Computed values

r²SCAN+rVV10 gives a surface Mo atom (bonded to 10 Mo, and to Cl and Si of the adsorbate; 0.2 Å above the adsorbate-free surface's top heavy atom; one of 2 alike) beside reacted SiCl4 (split into ClSi (on Mo) and 3 × Cl (on Mo)) on Mo(110) (clean surface) (coverage 0.89 per nm²) (remark: other products may be lower) a minimum bond distance r_min(Mo–Mo) of 2.68 Å, a maximum Mo–Mo bond length of 3.23 Å, a bond length between surface Mo and adsorbate Cl of 2.62 Å and a bond length between surface Mo and adsorbate Si of 2.69 Å.